Calculated properties

DFT (PBEsol) gives Hf2GeSi3 (space group C2) a heat of formation of -0.58 eV atom⁻¹.
DFT (r2SCAN) predicts that Ag substituting for Au in beta-Ti3Au (space group Pm-3n) (1 in 8) has a density of electronic states g(E) within roughly 0.4 eV on either side of the Fermi level of 1.022 states/eV per atom.
DFT (PBEsol) predicts that a neutral B(S) center (site 1 of 3) in K3Na3B2S6 (space group P-1) (28-atom cell) has an average outward displacement of the defect's nearest neighbors of 0.226 Å and a greatest distance moved by any host atom of 0.855 Å.
hybrid DFT (HSE06) predicts that the (100) face of Sn2SSe (space group Pmn21) (8.2 Å film) has an electron affinity (EA) of 3.97 eV.